First-principles data

## wurtzite Al0.75Sc0.25N with Zn on 2.08% of the cation sites and O on 2.08% of the anion sites, zero pressure, one Al35Sc12ZnN47O SQS, single-domain state
r²SCAN+rVV10 results
remark: this method missed its lab check
piezoelectric strain constant d33: 14.9 pm/V
piezoelectric strain constant d31: -5.6 pm/V
piezoelectric strain constant d15: -2.8 pm/V
effective d33,f of a film clamped by its substrate, along c: 9.03 pm/V

## AlN (wurtzite), Y content 50% of cation sites, zero pressure, one Al24Y24N48 SQS, single-domain state
DFT (PBEsol) results
remark: the same calculation in r2SCAN+rVV10 missed its lab check
piezoelectric strain constant d33: 39.2 pm/V
piezoelectric strain constant d31: -15.6 pm/V
piezoelectric strain constant d15: -3.7 pm/V
effective d33,f of a film clamped by its substrate, along c: 17.29 pm/V

## vacancy-compensated Pb-doped Pca2₁ HfO2, Pb on 6.25% of cation sites and vacancies on 3.12% of O sites, zero external stress, one Hf30Pb2O62 SQS supercell, one domain, index 1 for the long axis and 3 for the polar axis, pointing along P relative to fluorite
DFT (PBEsol) results
remark: not checked against measurements
piezoelectric strain constant d33: -1.8 pm/V
piezoelectric strain constant d31: -3.0 pm/V
piezoelectric strain constant d32: -2.9 pm/V
piezoelectric strain constant d15: -2.9 pm/V
piezoelectric strain constant d24: 6.9 pm/V
effective d33,f of a film clamped by its substrate, along c: -3.64 pm/V

## wz-AlN with B on 8.33% of all cation sites, added plane by plane to adjacent (0001) layers, no external stress, supercell composition Al44B4N48, one polar domain
DFT (PBEsol) results
remark: the same calculation in r2SCAN+rVV10 missed its lab check
piezoelectric strain constant d33: 5.8 pm/V
piezoelectric strain constant d31: -2.4 pm/V
piezoelectric strain constant d15: -2.6 pm/V
effective d33,f of a film clamped by its substrate, along c: 4.35 pm/V

## wz-ZnO:Na,B with 4.17% Na and 4.17% B as percentages of all cation sites, zero pressure, one Zn44Na2B2O48 SQS, single-domain state
r²SCAN+rVV10 results
remark: this method missed its lab check
piezoelectric strain constant d33: 11.7 pm/V
piezoelectric strain constant d31: -5.9 pm/V
piezoelectric strain constant d15: -13.7 pm/V
effective d33,f of a film clamped by its substrate, along c: 5.69 pm/V

## wz-GaN:Be,Hf with 25% Be and 25% Hf as percentages of all cation sites, zero pressure, one Ga24Be12Hf12N48 SQS, single-domain state
DFT (PBEsol) results
remark: the same calculation in r2SCAN+rVV10 missed its lab check
piezoelectric strain constant d33: 11.3 pm/V
piezoelectric strain constant d31: -4.4 pm/V
piezoelectric strain constant d15: -1.6 pm/V
effective d33,f of a film clamped by its substrate, along c: 7.08 pm/V

## wz-GaN:Mg,Sn with 8.33% Mg and 8.33% Sn as percentages of all cation sites, zero pressure, one Ga40Mg4Sn4N48 SQS, single-domain state
DFT (LDA) results
remark: the same calculation in r2SCAN+rVV10 missed its lab check
piezoelectric strain constant d33: 3.9 pm/V
piezoelectric strain constant d31: -2.0 pm/V
piezoelectric strain constant d15: -4.1 pm/V
effective d33,f of a film clamped by its substrate, along c: 2.85 pm/V

## wurtzite ZnO with Si on 2.08% of the cation sites and compensating vacancies on 2.08% of the cation sites, stress-free, one quasi-random Zn46SiO48 cell, single domain
DFT (LDA) results
remark: the same calculation in r2SCAN+rVV10 missed its lab check
piezoelectric strain constant d33: 11.9 pm/V
piezoelectric strain constant d31: -6.1 pm/V
piezoelectric strain constant d15: -14.2 pm/V
effective d33,f of a film clamped by its substrate, along c: 5.73 pm/V

## Sn-doped polar orthorhombic (Pca2_1) ZrO2 with Sn on 6.25% of the cation sites and uncompensated vacancies on 3.12% of the O sites, zero external stress, one Zr30Sn2O62 SQS supercell, one domain, index 1 for the long axis and 3 for the polar axis, pointing along P relative to fluorite
hybrid DFT (HSE06) results
remark: not checked against measurements
piezoelectric strain constant d33: -0.6 pm/V
piezoelectric strain constant d31: -5.2 pm/V
piezoelectric strain constant d32: -3.5 pm/V
piezoelectric strain constant d15: -6.0 pm/V
piezoelectric strain constant d24: 7.6 pm/V
effective d33,f of a film clamped by its substrate, along c: -2.95 pm/V

## wurtzite AlN with Sb on 8.33% of the cation sites, stress-free, one quasi-random Al44Sb4N48 cell, single domain
hybrid DFT (HSE06) results
remark: the same calculation in r2SCAN+rVV10 missed its lab check
piezoelectric strain constant d33: 3.4 pm/V
piezoelectric strain constant d31: -1.8 pm/V
piezoelectric strain constant d15: -0.9 pm/V
effective d33,f of a film clamped by its substrate, along c: 2.40 pm/V

## GaN (wurtzite), Y content 33.3% of cation sites, zero pressure, one Ga32Y16N48 SQS, single-domain state
hybrid DFT (HSE06) results
remark: the same calculation in r2SCAN+rVV10 missed its lab check
piezoelectric strain constant d33: 16.0 pm/V
piezoelectric strain constant d31: -6.8 pm/V
piezoelectric strain constant d15: -5.1 pm/V
effective d33,f of a film clamped by its substrate, along c: 8.62 pm/V

## polar orthorhombic (Pca21) ZrO2 with Ge on 3.12% of the cation sites and uncompensated vacancies on 3.12% of the O sites, stress-free, one quasi-random Zr31GeO62 cell, single domain, axis 1 the long one and 3 along the polarization as counted from fluorite
r²SCAN+rVV10 results
remark: not checked against measurements
piezoelectric strain constant d33: -2.8 pm/V
piezoelectric strain constant d31: -2.2 pm/V
piezoelectric strain constant d32: -4.0 pm/V
piezoelectric strain constant d15: -2.8 pm/V
piezoelectric strain constant d24: 8.6 pm/V
effective d33,f of a film clamped by its substrate, along c: -4.86 pm/V

## ZnO (wurtzite), Mg content 58.3% of cation sites, zero pressure, one Mg28Zn20O48 SQS, single-domain state
hybrid DFT (HSE06) results
remark: the same calculation in r2SCAN+rVV10 missed its lab check
piezoelectric strain constant d33: 15.6 pm/V
piezoelectric strain constant d31: -6.7 pm/V
piezoelectric strain constant d15: -8.0 pm/V
effective d33,f of a film clamped by its substrate, along c: 8.26 pm/V

## wurtzite Zn0.67Mg0.33O:Li (4.17% of cation sites) with compensating O vacancies (2.08% of O sites), zero pressure, one Zn30Mg16Li2O47 SQS, single-domain state
DFT (r2SCAN) results
remark: the same calculation in r2SCAN+rVV10 missed its lab check
piezoelectric strain constant d33: 16.1 pm/V
piezoelectric strain constant d31: -7.2 pm/V
piezoelectric strain constant d15: -10.4 pm/V
effective d33,f of a film clamped by its substrate, along c: 8.14 pm/V

## Sn-doped polar orthorhombic (Pca2_1) Hf0.5Zr0.5O2 with Sn on 6.25% of the cation sites and uncompensated vacancies on 1.56% of the O sites, zero external stress, one Hf15Zr15Sn2O63 SQS supercell, one domain, index 1 for the long axis and 3 for the polar axis, pointing along P relative to fluorite
DFT (PBEsol) results
remark: not checked against measurements
piezoelectric strain constant d33: -2.0 pm/V
piezoelectric strain constant d31: -3.8 pm/V
piezoelectric strain constant d32: -2.7 pm/V
piezoelectric strain constant d15: -3.7 pm/V
piezoelectric strain constant d24: 8.4 pm/V
effective d33,f of a film clamped by its substrate, along c: -3.93 pm/V

## GaN (wurtzite), Y content 25% of cation sites, zero pressure, one Ga36Y12N48 SQS, single-domain state
hybrid DFT (HSE06) results
remark: the same calculation in r2SCAN+rVV10 missed its lab check
piezoelectric strain constant d33: 10.9 pm/V
piezoelectric strain constant d31: -4.7 pm/V
piezoelectric strain constant d15: -4.5 pm/V
effective d33,f of a film clamped by its substrate, along c: 6.57 pm/V

## HfO2 (polar orthorhombic, Pca2_1) with Zr on 25% of cation sites, dopants filling adjacent cation planes in turn, the planes perpendicular to the orthorhombic c axis of the polar phase, zero external stress, Hf24Zr8O64 periodic cell, one domain, index 1 for the long axis and 3 for the polar axis, pointing along P relative to fluorite
DFT (r2SCAN) results
remark: not checked against measurements
piezoelectric strain constant d33: -1.7 pm/V
piezoelectric strain constant d31: -3.6 pm/V
piezoelectric strain constant d32: -2.0 pm/V
piezoelectric strain constant d15: -3.2 pm/V
piezoelectric strain constant d24: 7.0 pm/V
effective d33,f of a film clamped by its substrate, along c: -3.27 pm/V

## wurtzite AlN with hafnium substituted on 12.5% of cation sites and a compensating cation-vacancy concentration of 4.17% of cation sites, zero pressure, one Al40Hf6N48 SQS, single-domain state
hybrid DFT (HSE06) results
remark: the same calculation in r2SCAN+rVV10 missed its lab check
piezoelectric strain constant d33: 13.4 pm/V
piezoelectric strain constant d31: -4.4 pm/V
piezoelectric strain constant d15: -2.3 pm/V
effective d33,f of a film clamped by its substrate, along c: 9.52 pm/V

## Al0.67Sc0.33N (wurtzite), Gd content 8.33% of cation sites, zero pressure, one Al28Sc16Gd4N48 SQS, single-domain state
DFT (LDA) results
remark: the same calculation in r2SCAN+rVV10 missed its lab check
piezoelectric strain constant d33: 34.7 pm/V
piezoelectric strain constant d31: -13.0 pm/V
piezoelectric strain constant d15: -3.4 pm/V
effective d33,f of a film clamped by its substrate, along c: 15.18 pm/V

## carbon-doped ZrO2 in the polar Pca2_1 phase, C on 3.12% of cation sites, zero external stress, one Zr31CO64 SQS supercell, one domain, index 1 for the long axis and 3 for the polar axis, pointing along P relative to fluorite
hybrid DFT (HSE06) results
remark: not checked against measurements
piezoelectric strain constant d33: -0.8 pm/V
piezoelectric strain constant d31: -4.3 pm/V
piezoelectric strain constant d32: -2.5 pm/V
piezoelectric strain constant d15: -4.1 pm/V
piezoelectric strain constant d24: 6.4 pm/V
effective d33,f of a film clamped by its substrate, along c: -2.77 pm/V

## Al0.83Sc0.17N (wurtzite), Lu content 2.08% of cation sites, zero pressure, one Al39Sc8LuN48 SQS, single-domain state
DFT (LDA) results
remark: the same calculation in r2SCAN+rVV10 missed its lab check
piezoelectric strain constant d33: 13.2 pm/V
piezoelectric strain constant d31: -5.1 pm/V
piezoelectric strain constant d15: -3.3 pm/V
effective d33,f of a film clamped by its substrate, along c: 8.12 pm/V

## wurtzite Al0.75Sc0.25N with C on 4.17% of the anion sites and O on 4.17% of the anion sites, stress-free, one quasi-random Al36Sc12C2N44O2 cell, single domain
DFT (LDA) results
remark: the same calculation in r2SCAN+rVV10 missed its lab check
piezoelectric strain constant d33: 23.0 pm/V
piezoelectric strain constant d31: -8.1 pm/V
piezoelectric strain constant d15: -2.6 pm/V
effective d33,f of a film clamped by its substrate, along c: 13.03 pm/V

## polar orthorhombic (Pca21) HfO2 with Al on 12.5% of the cation sites and F on 6.25% of the anion sites, stress-free, one quasi-random Hf28Al4O60F4 cell, single domain, axis 1 the long one and 3 along the polarization as counted from fluorite
DFT (PBEsol) results
remark: not checked against measurements; a more distorted form of the stress-free polar phase is lower; uncertain, as one strain is very soft
piezoelectric strain constant d33: -1.5 pm/V
piezoelectric strain constant d31: -9.7 pm/V
piezoelectric strain constant d32: -2.0 pm/V
piezoelectric strain constant d15: -9.2 pm/V
piezoelectric strain constant d24: 6.0 pm/V

## polar orthorhombic ZrO2 whose cation sites are 6.25% Gd and 3.12% Ge, with 1.56% of the O sites vacant to compensate, zero external stress, one Zr29Gd2GeO63 SQS supercell, one domain, index 1 for the long axis and 3 for the polar axis, pointing along P relative to fluorite
hybrid DFT (HSE06) results
remark: not checked against measurements; functionals disagree widely
piezoelectric strain constant d33: -0.4 pm/V
effective d33,f of a film clamped by its substrate, along c: -1.84 pm/V

## polar orthorhombic (Pca21) HfO2 with Y on 6.25% of the cation sites, Si on 3.12% of the cation sites and compensating vacancies on 1.56% of the O sites, stress-free, one quasi-random Hf29Y2SiO63 cell, single domain, axis 1 the long one and 3 along the polarization as counted from fluorite
DFT (PBEsol) results
remark: not checked against measurements
piezoelectric strain constant d33: -1.1 pm/V
piezoelectric strain constant d31: -1.4 pm/V
piezoelectric strain constant d32: -1.8 pm/V
piezoelectric strain constant d15: 0.5 pm/V
piezoelectric strain constant d24: 9.8 pm/V
effective d33,f of a film clamped by its substrate, along c: -2.12 pm/V

## wurtzite Zn0.67Mg0.33O with La on 12.5% of the cation sites and compensating vacancies on 6.25% of the cation sites, stress-free, one quasi-random Zn23Mg16La6O48 cell, single domain
r²SCAN+rVV10 results
remark: this method missed its lab check
piezoelectric strain constant d33: 15.0 pm/V
piezoelectric strain constant d31: -5.5 pm/V
piezoelectric strain constant d15: -10.0 pm/V
effective d33,f of a film clamped by its substrate, along c: 9.44 pm/V

## wurtzite ZnO doped with 50% Mg on the cation sites, with the dopants aligned in continuous columns along the c axis, no external stress, supercell composition Zn24Mg24O48, one polar domain
DFT (PBEsol) results
remark: the same calculation in r2SCAN+rVV10 missed its lab check
piezoelectric strain constant d33: 16.5 pm/V
piezoelectric strain constant d31: -7.4 pm/V
piezoelectric strain constant d15: -10.5 pm/V
effective d33,f of a film clamped by its substrate, along c: 8.18 pm/V

## wurtzite GaN with Zn on 4.17% of the cation sites and Ti on 4.17% of the cation sites, stress-free, one quasi-random Ga44Zn2Ti2N48 cell, single domain
r²SCAN+rVV10 results
remark: this method missed its lab check
piezoelectric strain constant d33: 2.9 pm/V
piezoelectric strain constant d31: -1.5 pm/V
piezoelectric strain constant d15: -3.1 pm/V
effective d33,f of a film clamped by its substrate, along c: 2.12 pm/V

## phosphorus-substituted GaN in the wurtzite structure at an anion-site concentration of 4.17%, no external stress, supercell composition Ga48P2N46, one polar domain
DFT (r2SCAN) results
remark: the same calculation in r2SCAN+rVV10 missed its lab check
piezoelectric strain constant d33: 2.4 pm/V
piezoelectric strain constant d31: -1.2 pm/V
piezoelectric strain constant d15: -2.7 pm/V
effective d33,f of a film clamped by its substrate, along c: 1.80 pm/V

## polar orthorhombic (Pca21) ZrO2 with Ta on 12.5% of the cation sites and N on 6.25% of the anion sites, stress-free, one quasi-random Zr28Ta4O60N4 cell, single domain, axis 1 the long one and 3 along the polarization as counted from fluorite
r²SCAN+rVV10 results
remark: not checked against measurements
piezoelectric strain constant d33: -1.7 pm/V
piezoelectric strain constant d31: -3.7 pm/V
piezoelectric strain constant d32: -3.0 pm/V
piezoelectric strain constant d15: -4.0 pm/V
piezoelectric strain constant d24: 9.2 pm/V
effective d33,f of a film clamped by its substrate, along c: -3.74 pm/V

## wz-ZnO:Li,Al with 4.17% Li and 4.17% Al as percentages of all cation sites, zero pressure, one Zn44Li2Al2O48 SQS, single-domain state
DFT (LDA) results
remark: the same calculation in r2SCAN+rVV10 missed its lab check
piezoelectric strain constant d33: 11.6 pm/V
piezoelectric strain constant d31: -5.9 pm/V
piezoelectric strain constant d15: -13.5 pm/V
effective d33,f of a film clamped by its substrate, along c: 5.69 pm/V

## wurtzite AlN co-doped with 12.5% Mg and 12.5% Zr on the cation sublattice, with the dopants restricted to every other basal plane, no external stress, supercell composition Al36Mg6Zr6N48, one polar domain
hybrid DFT (HSE06) results
remark: the same calculation in r2SCAN+rVV10 missed its lab check
piezoelectric strain constant d33: 9.5 pm/V
piezoelectric strain constant d31: -3.7 pm/V
piezoelectric strain constant d15: -3.8 pm/V
effective d33,f of a film clamped by its substrate, along c: 6.37 pm/V